Calculated properties

Calculations on AuSn (Fm-3m) with r²SCAN yield an interband ε2 (0.5 eV) of 9.3, an interband ε2 (0.75 eV) of 13, an interband ε2 (1 eV) of 18, an interband ε2 (1.25 eV) of 19, an interband ε2 (1.5 eV) of 19 and an interband ε2 (2 eV) of 26.
With r²SCAN, we obtain for MgZr7 (Fm-3m) a states at the Fermi level of 1.58 per eV per atom.
With r2SCAN + SOC, we obtain for TlCuF2 (P2_1/m, No. 11) a valence spin splitting of 0.00 meV, a valence spin splitting coefficient α of 0.00 eV Å, a conduction spin splitting of 0.00 meV and a conduction spin splitting coefficient α of 0.00 eV Å.
With r²SCAN, we obtain for HfZr3N (Cm) an elastic constant (C46) of 0.3 GPa.
Calculations on Si2C2H3Cl5 (P-1, No. 2) with r2SCAN+rVV10 shifted to the HSE06 gap yield a refractive index at long wavelengths of 1.71, an electronic permittivity of 2.91, a refractive index at 589 nm of 1.73, a birefringence at long wavelengths of 0.079, a birefringence at 589 nm of 0.083 and a Abbe number of 50.
With r2SCAN+U, we obtain for HgIn2NpI6 (R3, No. 146) an electrons per atom (filled shells, Hg 5d) of 10, a band centre from the valence band top (filled shells, Hg 5d) of -4.94 eV, an electrons per atom (filled shells, In 5s) of 1.9, a band centre from the valence band top (filled shells, In 5s) of -2.95 eV, an electrons per atom (filled shells, In 5p) of 1.0 and an electrons per atom (filled shells, Np 6d) of 2.3.
With r²SCAN, we obtain for K2HI2O6Cl (Pca21) a shear modulus of 15.3 GPa, a Young's modulus of 38.3 GPa, a Poisson ratio of 0.25, a density of 3.64 g/cm³, a hydrostatic bulk modulus of 24.9 GPa and a universal anisotropy index of 0.39.
With r²SCAN, we obtain for Nb2VAu2 (I4/mmm, No. 139) a formation energy of -0.14 eV/atom.